GGA-PBEsol gives a (1 0 0)-oriented AuCoTi₂Ge₂ surface (space group Pmn2₁) (slab thickness = 7.6 Å) a mean distance to the nearest neighbour of 2.421 Å, a distance between the film's outermost nuclei of 6.849 Å and a shortest distance between two atoms of 2.312 Å.
GGA-PBEsol gives a (101̄0)-oriented In₂AlGa₃N₆ surface (space group P31m) (slab thickness = 4.9 Å) a mean distance to the nearest neighbour of 1.910 Å, a distance between the film's outermost nuclei of 3.271 Å and a shortest distance between two atoms of 1.847 Å.
r2SCAN meta-GGA predicts that a (0 1 0)-oriented Al₃NPAs surface (space group Imm2) (slab thickness = 3.7 Å) has a mean distance to the nearest neighbour of 2.075 Å, a distance between the film's outermost nuclei of 4.883 Å and a shortest distance between two atoms of 1.805 Å.
PBE+D3(BJ) predicts that an isolated sheet of Hf₃S₂Se₂Te₂ (space group C2/m) (1 ML) has a mean distance to the nearest neighbour of 2.632 Å, a height between the outermost atoms of 3.882 Å, a lattice constant a of 3.731 Å and a lattice constant b of 19.42 Å.
GGA-PBEsol predicts that a (1 1 0)-oriented FeHfSe surface (space group F4̄3m) (slab thickness = 10.1 Å) (remark: doubtful) has a mean distance to the nearest neighbour of 2.413 Å, a distance between the film's outermost nuclei of 8.167 Å and a shortest distance between two atoms of 2.353 Å.
GGA-PBEsol predicts that a (112̄0)-oriented YSc₂ surface (space group R3̄m) (slab thickness = 5.0 Å) has a mean distance to the nearest neighbour of 3.074 Å, a distance between the film's outermost nuclei of 3.495 Å and a shortest distance between two atoms of 3.019 Å.
PBE+D3(BJ) predicts that a sheet of NbMoS4 (space group Pmma) (2 layers) has a mean distance to the nearest neighbour of 2.418 Å, a height between the outermost atoms of 9.118 Å and a mean spacing of the layers of 5.978 Å.
GGA-PBEsol gives a (1 0 0)-oriented Ge₃Si₂C surface (space group Imm2) (slab thickness = 5.4 Å) a mean distance to the nearest neighbour of 2.139 Å, a distance between the film's outermost nuclei of 4.771 Å and a shortest distance between two atoms of 1.459 Å.
GGA-PBEsol predicts that a (1 0 0)-oriented NiRuGe₂ surface (space group Pmn2₁) (slab thickness = 9.4 Å) has a mean distance to the nearest neighbour of 2.368 Å, a distance between the film's outermost nuclei of 7.858 Å and a shortest distance between two atoms of 2.308 Å.
PBE+D3(BJ) predicts that a sheet of Sb4SeSTe4 (space group Pm) (2 layers) has a mean distance to the nearest neighbour of 2.841 Å, a height between the outermost atoms of 17.51 Å and a mean spacing of the layers of 9.928 Å.
GGA-PBEsol predicts that a (112̄0)-oriented BiIn₂ surface (space group P6̄m2) (slab thickness = 8.1 Å) has a mean distance to the nearest neighbour of 3.117 Å, a distance between the film's outermost nuclei of 5.465 Å and a shortest distance between two atoms of 3.000 Å.
PBE+D3(BJ) gives an isolated sheet of vulcanite (cupric telluride) (3-layer slab) a mean distance to the nearest neighbour of 2.595 Å, a height between the outermost atoms of 17.64 Å and a mean spacing of the layers of 6.848 Å.